According to r2SCAN-D4//PBE0-D3(BJ), the gas-phase reaction CoCp(cod) + NH3 → Co(NH2)(cod) + CpH (cod: 1,5-cyclooctadiene) (remark: not checked against measurements; a ground state's spin is unsure) has a ΔrH(298 K) of 197.8 kJ/mol.
According to CCSD(T)//PBE0-D3(BJ), the gas-phase reaction Ir(allyl)(cod) + NH3 → Ir(NH2)(cod) + propene (cod: 1,5-cyclooctadiene) (remark: not checked against measurements; a species has a lower, rearranged form) has a ΔrH(298 K) of 106.7 kJ/mol.